According to LDA, tetragonal HfO2:Lu,Ta (P42/nmc, 6.25% Lu and 6.25% Ta relative to all cations) (stress-free, one quasi-random Hf28Lu2Ta2O64 cell) (remark: the same calculation in r2SCAN+rVV10 missed its lab check; functionals disagree widely) has a direction-averaged clamped-strain static permittivity of 55.0, a minimum principal static dielectric constant (clamped, constant strain) of 20.6, an intermediate principal value of the clamped static dielectric tensor of 67.0 and a largest principal low-frequency dielectric constant, clamped (fixed strain) of 77.5.